Calculated properties

At the level of a mean-field microkinetic model on rev-vdW-DF2 (worse than guessing on published processes), thermal ALD of Pt on Pt(111) from Pt(CH2CHCH2)2, then NH3 (doses: 10 Pa for 2 s then 100 Pa for 10 s, with 5 s purges) (remark: this model missed its lab check; the precursor already loosens a ligand as it lands; the model has no sink for the precursor's carbon, so any that stays limits growth; rests on which adsorbates are assumed to crowd each other; the precursor may go on decomposing, so the real window may end far lower; the film may be impure; near this end, growth that counts as self-limited may still rise with the dose) shows a low-temperature edge of the ALD window for temperatures scanned from 50 to 400 °C of 325 °C. According to a mean-field microkinetic model on r2SCAN+rVV10//rev-vdW-DF2 (worse than guessing on published processes), thermal ALD of Ir on Ir(100) from Ir(acetylacetonate)(CO)$_{2}$, followed by H$_{2}$O (doses: 10 Pa for 2 s then 100 Pa for 10 s, with 5 s purges, acac: acetylacetonate) (remark: this model missed its lab check; the model has no sink for the precursor's carbon, so any that stays limits growth) has a low-temperature edge of the ALD window for temperatures scanned from 50 to 400 °C of 100 °C.